Computed values

Within r2SCAN, O-vacancy defect near the interface between Al2O3 and GaN(0001) (3.6 Å into the amorphous Al2O3 from interface 1, the Ga face, (0001), of GaN against Al2O3, at a site bonded to 3 Al) (remark: one site in one model; shallow levels aren't counted; a lower structure may be missing) is found to have a stable charge with the Fermi level at the VBM of GaN of 2 e and a stable charge with the Fermi level at the CBM of GaN of 0.00 e.